DFT results

A neutral vacancy on the In sublattice (site 2 of 2) in In₃Ga₂N₅ (Imm2, No. 44) (30-atom supercell) was studied in AM05, where its calculated highest occupied to lowest unoccupied eigenvalue gap equals 0.147 eV. A neutral Se vacancy (next to 3 Ba and 3 Ca) in BaCa3Se4 (P63/mmc) (48-atom cell) was studied in B3PW91, where its calculated highest occupied to lowest unoccupied eigenvalue gap equals 1.046 eV. Pb₃Sn₂S₄Se (I4mm, No. 107) was studied in r2SCAN+rVV10 (remark: doubtful: the k-points may have missed a band edge, or a crossing of bands), where its calculated highest occupied to lowest unoccupied eigenvalue gap equals 0.061 eV. A Cr dopant on a Cd site in stannite Cu₂CdGeSe₄ (1 out of 4) was studied in DFT-r2SCAN, where its calculated highest occupied to lowest unoccupied eigenvalue gap equals 0.000 eV. V substituting for Cu in stannite Cu2CdSnSe4 (I-42m) (1 in 8) was studied in DFT-r2SCAN (remark: doubtful: the moment doesn't fit the electron count, so bands are partly filled on this k-mesh), where its calculated highest occupied to lowest unoccupied eigenvalue gap equals 0.000 eV. Within DSH, a Mg dopant on an Au site (site 1 of 2) in KAuCl₄ (P2₁/c, No. 14) (1 out of 4) is found to have a calculated highest occupied to lowest unoccupied eigenvalue gap of 4.075 eV, a total spin moment ms of the cell of 1 μ_B and a largest atomic spin magnetic moment of 0.401 μ_B. Within optPBE-vdW, Ge₇Si (Pm, No. 6) is found to have a calculated highest occupied to lowest unoccupied eigenvalue gap of 0.000 eV. A B dopant on a C site (site 1 of 4) in Ge₁₁SiC₄ (Pm, No. 6) (1 out of 8) was studied in GFN1-xTB (tight binding), where its calculated highest occupied to lowest unoccupied eigenvalue gap equals 0.000 eV. Within DFT-PBEsol, a neutral vacancy on the Mg sublattice in MgCdHg₂Se₄ (P3m1, No. 156) (32-atom supercell) (remark: doubtful: the moment doesn't fit the electron count, so bands are partly filled on this k-mesh) is found to have a calculated highest occupied to lowest unoccupied eigenvalue gap of 0.000 eV and a calculated largest Eg near the Fermi energy of 0.367 eV. Ga₃NP₂ (R3, No. 146) was studied in DFT-PBEsol, where its calculated highest occupied to lowest unoccupied eigenvalue gap equals 0.000 eV. Within rev-vdW-DF2, Cl substituting for Te (site 1 of 5) in CdHg7S3Te5 (P1) (1 in 10) is found to have a calculated highest occupied to lowest unoccupied eigenvalue gap of 0.000 eV. Within PBEsol+SOC, neutral antisite Mn on the Sb sublattice (4-fold site) in YbMnSb₂ (P4/nmm, No. 129) (32-atom supercell) (remark: 4f levels left out) is found to have a calculated highest occupied to lowest unoccupied eigenvalue gap of 0.000 eV. Within r2SCAN+D3(BJ)-ATM, In3Ga3N2As4 (Cm) is found to have a calculated highest occupied to lowest unoccupied eigenvalue gap of 0.000 eV. A Si dopant on an Al site in Cr₅Al (Cmmm, No. 65) (1 out of 4) was studied in r2SCAN+rVV10 (remark: doubtful), where its calculated highest occupied to lowest unoccupied eigenvalue gap equals 0.000 eV. Within rVV10, a neutral vacancy on the Se sublattice (site 2 of 8) in ZrSn₄S₂Se₈ (P1, No. 1) (30-atom supercell) is found to have a calculated highest occupied to lowest unoccupied eigenvalue gap of 0.088 eV. Within DFT (LDA), Hf substituting for Sc (site 1 of 2) in YSc2N3 (Pmmn) (1 in 8) is found to have a calculated highest occupied to lowest unoccupied eigenvalue gap of 0.000 eV. A P dopant on a Si site in hexagonal WSi₂ (P6₂22, No. 180) (1 out of 18) was studied in DFT-PBEsol, where its calculated highest occupied to lowest unoccupied eigenvalue gap equals 0.000 eV. Sn₃Ge₃Se₅Te (P1, No. 1) was studied in DFT-PBEsol, where its calculated highest occupied to lowest unoccupied eigenvalue gap equals 0.122 eV. Mg₂AgO₆I (R3, No. 146) was studied in HSE12s+SOC, where its calculated highest occupied to lowest unoccupied eigenvalue gap equals 2.753 eV. Within DFT-PBEsol, a Cd dopant on a Mo site in scheelite-type BaMoO₄ (1 out of 4) is found to have a calculated highest occupied to lowest unoccupied eigenvalue gap of 0.178 eV. A C dopant on a N site (site 2 of 3) in alpha-P₃N₅ (C2/c, No. 15) (1 out of 20) was studied in r2SCAN0, where its calculated highest occupied to lowest unoccupied eigenvalue gap equals 3.364 eV, its total spin moment ms of the cell equals 1 μ_B and its largest atomic spin magnetic moment equals 0.428 μ_B. A Mn dopant on a W site in h-WO₃ (P6/mmm, No. 191) (Mn doping level: 16.7%) was studied in DFT-PBEsol, where its calculated highest occupied to lowest unoccupied eigenvalue gap equals 0.000 eV. Within DFT-r2SCAN, In₃As₂Sb (Pmm2, No. 25) is found to have a calculated highest occupied to lowest unoccupied eigenvalue gap of 0.000 eV. A Ni dopant on a Ge site in alpha-PbO2-type GeO₂ (1 out of 8) was studied in DD-r2SCANH, where its calculated highest occupied to lowest unoccupied eigenvalue gap equals 3.415 eV.